[PET-OMat-S (machine-learned potential)] SnGa4S7 (Pc), Cl on the S site (site 4 of 7), 1 out of 14: substitution energy = 0.20 eV
[DFT (PBEsol)] Pt2Cu, thin (001)-oriented layer, with a thickness of about 11 Å: lattice constant a = 2.725 Å, mean distance to the nearest neighbour = 2.616 Å, height between the outermost atoms = 9.128 Å
[DFT-LDA] Pd5Se (100) surface (C2/m), d_slab = 3.8 Å: work function = 4.97 eV
[HSE06 hybrid DFT] YScRhNi (F-43m), neutral Rh-on-Y antisite defect, supercell of 32 atoms: density of states within about 0.4 eV of the Fermi level = 0.486 states/eV per atom
[HSE06 hybrid DFT] W3MoSe4Te4 (P-6m2), neutral Mo-on-W antisite (next to 3 Se and 3 Te), 48-atom cell, from the pure elements (remark: doubtful: it includes the strain energy of another functional's geometry): formation energy = -0.54 eV
[r2SCAN+SOC] Ti4TaRu (010) surface (C2/m), d_slab = 11.1 Å: density of states within about 0.2 eV of the Fermi level = 1.171 states/eV per atom
[HSE06 hybrid DFT] CsRbHgSn (Amm2), neutral vacancy on the Hg sublattice, 32-atom supercell, referenced to the pure elements (remark: doubtful: it includes the strain energy of another functional's geometry): formation energy = 1.37 eV
[SOGGA] V2NiSi2 (C2/m), Fe on the Ni site, 1 out of 6 (remark: doubtful: it includes the strain energy of another functional's geometry): substitution energy = 0.58 eV
[MS1] BaTiO3 (barium metatitanate) (C222_1) (remark: doubtful: it includes the strain energy of another functional's geometry): formation energy = -3.28 eV/atom; vs experiment: BaTiO3 (P4mm): formation enthalpy = -1659.8 kJ/mol, or -3.4405 eV/atom (298 K)
[DFT (PBEsol)] SrPbH6 (R-3) (remark: doubtful: two programs disagree under PBEsol): extinction coefficient at 589 nm = 1.496
[r2SCAN meta-GGA] Cs2KNiF6 (Fm-3m), Ba on the Cs site, 1 out of 8 (remark: doubtful): substitution energy = -5.51 eV
[r2SCAN meta-GGA] Zr8N3O2 (C2/m): shortest distance between two atoms = 2.254 Å
[HSE06 hybrid DFT] MnAl3 (P4_2/mnm): theoretical band gap = 0.38 eV; vs experiment: MnAl3 (phase not stated): band gap = 0 eV (metallic, no gap)
[r2SCAN meta-GGA] Y8CGe3Te4 (R-3m), neutral vacancy on the Te sublattice (site 1 of 2), supercell of 32 atoms: mean outward shift of the defect site's first shell of neighbours = 0.224 Å, largest shift of a host atom = 0.225 Å
[PET-OMat-S (machine-learned potential)] PdPtNi4B2 (Amm2): formation energy = -0.24 eV/atom
[r2SCAN meta-GGA] RaCd2As2 (P-3m1), Si on the As site, doped with 25% silicon: lattice constant a = 4.546 Å, lattice constant c = 8.042 Å, mean distance from the doped site to its 4 nearest neighbours = 2.726 Å, change in volume per atom = -0.179 %